First-principles data

Q: What does MACE-MPA-0 (machine-learned potential) give for Ca2LaYGa4SiGe3 (Cm)?
A: The volume is 23 Å³/atom.